Computed values

1. Rb2ScCl5 (P4/mmm): N12-SX calculated band gap 4.9 eV